Task: estimate the r2SCAN+rVV10 result for orthorhombic magnesium mercury selenide MgHg2Se3 [Imm2, no. 44].
Answer: energy above hull 36 meV/atom, cohesive energy 2.52 eV/atom, density 6.56 g/cm³ and formation energy with spin-orbit coupling -0.632 eV/atom

Task: estimate the r2SCAN+U result for orthorhombic barium iron ruthenium oxide Ba4FeRuO8 [Cmmm, no. 65].
Answer: energy above hull 0.0 meV/atom and density 6.40 g/cm³